Within LAK on r²SCAN geometries, a Zn atom (bonded to 4 O; to 5 O without the defect; 2.59 Å from the defect) at an O vacancy (charge +2; the missing O was bonded to 2 In and 2 Zn; nearest metals Zn at 2.0 Å, In at 2.2 Å, In at 2.5 Å, Zn at 2.6 Å and Ga at 3.1 Å) in amorphous InGaZnO4 (remark: such values missed their lab check; a learned potential made the glass; includes a lasting rearrangement of the glass) is found to have a zinc-67 quadrupolar coupling C_Q of -15.4 MHz.